BaAlF5 (space group P212121) was studied in diffusion Monte Carlo on cohesion (with LDA's fixed nodes, against r²SCAN), where its diffusion Monte Carlo correction to the cohesive energy equals 0.06 eV per atom.